{"formula": "Tl2PuI2Br4", "sg": "Immm", "xc": "r2SCAN+rVV10", "absolute local spin moment on Pu including SOC [μB]": 3.87}